Calculated properties

| compound | system | theory | remark | mean abs(C_Q) of ⁶⁷Zn for 25 sites with Zn as that atom [MHz] | lowest absolute value of C_Q(⁶⁷Zn) across 25 Zn-occupied sites [MHz] | max abs(C_Q) of ⁶⁷Zn over 25 sites where the atom is Zn [MHz] | 1σ spread in the magnitude of C_Q(⁶⁷Zn) across 25 Zn sites [MHz] | magnitude of the ⁶⁷Zn quadrupole coupling constant C_Q (e²qQ/h), mean of 3 sites bonded to 3 O [MHz] | magnitude of the ⁶⁷Zn quadrupole coupling constant C_Q (e²qQ/h), mean of 21 sites bonded to 4 O [MHz] |
|---|---|---|---|---|---|---|---|---|---|
| a-InZnO (In:Zn = 1:5) | metal atom (of those within 4 Å) whose 1s level changes most at interstitial H (charge +1) | DFT (r2SCAN) | such values missed their lab check; a learned potential made the glass; some sites include a lasting rearrangement of the glass | 25.4 | 11.3 | 58.0 | 14.2 | 54.8 | 21.1 |